{"compound": "SrSnO3 (strontium tin oxide)", "space_group": "Cmcm", "method": "r2SCAN", "ω_max(Γ) of the simulation cell [cm-1]": 679.2}
{"compound": "Sc-Ti-Ag compound ScTi3Ag4", "space_group": "I4mm", "system": "in the Zr3ScAg4 lattice", "method": "r2SCAN", "average nearest-neighbour interatomic distance [angstrom]": 2.921, "mean Ti-site bond distance (CN = 14) [angstrom]": 3.160}
{"compound": "CsSnTeS2", "space_group": "P1", "method": "PET-OMat-S+D3(BJ) (machine-learned potential)", "E_f [eV/atom]": -0.68}
{"compound": "Si3CGe2", "space_group": "I-4m2", "method": "HSE12s", "density of states within about 0.2 eV of the Fermi energy [states/eV per atom]": 0.023}
{"compound": "Ga5N2As3", "space_group": "R3m", "system": "at 12 GPa", "method": "MACE-MPA-0 (machine-learned potential)", "minimum optical phonon frequency ω_min at the Γ point (imaginary modes negative) [cm-1]": 31.12}
{"compound": "PdTeSe", "space_group": "P3m1", "method": "PET-MAD-S 1.6 (machine-learned potential)", "volume per atom [Å³ per atom]": 22.7}
{"compound": "Sr2CdO3 (strontium cadmium oxide)", "space_group": "Imm2", "system": "+2.4% biaxial strain parallel to (001), zero out-of-plane strain", "method": "r2SCAN", "remark": "doubtful: the cells may differ in a second way, such as a distortion that only some of them made, so their differences needn't come from the stated change; without LO-TO splitting", "highest phonon wavenumber at q = 0 (without LO–TO splitting) [cm-1]": 451}
{"compound": "Ge5Si2C", "space_group": "Cmm2", "method": "MACE-MPA-0 (machine-learned potential)", "remark": "without LO-TO splitting", "highest phonon wavenumber at q = 0 (without LO–TO splitting) [cm-1]": 469}
{"compound": "Cd2SeTe", "space_group": "P4/mmm", "method": "r2SCAN", "volume per atom [Å³ per atom]": 25.6}
{"compound": "SrAuSi", "space_group": "P-6m2", "method": "r2SCAN", "electron-phonon resistivity at 300 K [μΩ-cm]": 22.3}
{"compound": "B5N4As", "space_group": "I-4", "system": "in the B5N4P lattice", "method": "HSE06+BSE", "refractive index n at 589 nm with electron-hole interaction": 2.418}
{"compound": "Cu-Pd-Ni compound CuPd3Ni4", "space_group": "R-3m", "method": "r2SCAN+rVV10", "density of states within about 0.4 eV of the Fermi energy [states/eV per atom]": 0.750, "spin polarization near EF [%]": -58.00, "maximum local spin moment [μ_B]": 0.943}
{"compound": "Hf-Zr-Al compound Hf2Zr2Al3", "space_group": "P6/mmm", "method": "HSE06", "remark": "without LO-TO splitting", "highest phonon wavenumber at q = 0 (without LO–TO splitting) [cm-1]": 406}
{"compound": "RuGe (ruthenium germanide)", "space_group": "Pm-3m", "method": "LDA", "volume per atom [Å³ per atom]": 13.2}
{"compound": "ZnCN2", "space_group": "R-3m", "method": "r2SCAN", "remark": "doubtful", "directional harmonic mean hole mass ⟨1/mh*⟩⁻¹ [m_e]": 0.879}
{"compound": "ZnAs", "space_group": "P-1", "method": "r2SCAN", "density [g/cm³]": 5.601, "average nearest-neighbour interatomic distance [angstrom]": 2.438, "a-axis length [angstrom]": 4.186, "b-axis length [angstrom]": 4.190, "lattice parameter c [angstrom]": 5.824, "mean As-site bond distance (CN = 5) [angstrom]": 2.544}
{"compound": "SrAlGaPo4", "space_group": "I222", "method": "PBEsol", "E_f [eV/atom]": -0.52}
{"compound": "Pt6Ge2Si", "space_group": "P-62m", "method": "MACE-MPA-0 (machine-learned potential)", "bulk elastic modulus [GPa]": 201}
{"compound": "PdAl6Ge2 (palladium aluminum germanide)", "space_group": "P-62m", "method": "OFR2", "volume per atom [Å³ per atom]": 16.7}
{"compound": "PdPtSi (palladium platinum silicide)", "space_group": "F-43m", "method": "BLYP", "E_f [eV/atom]": -0.53}
{"compound": "CaV2O6 (calcium vanadium oxide)", "space_group": "C2/m", "method": "evGW0@PBEsol", "calculated band gap [eV]": 5.83}
{"compound": "LuIn2AuO6 (lutetium indium gold oxide)", "space_group": "P-1", "method": "r2SCAN", "volume per atom [Å³ per atom]": 12.7}
{"compound": "VRuAs (vanadium ruthenium arsenide)", "space_group": "F-43m", "method": "HSE06", "calculated band gap [eV]": 1.18}
{"compound": "LiCo2P2 (lithium cobalt phosphide)", "space_group": "I4/mmm", "system": "in the MgCo2P2 lattice", "method": "r2SCAN+rVV10", "density of states within about 0.2 eV of the Fermi energy [states/eV per atom]": 0.570}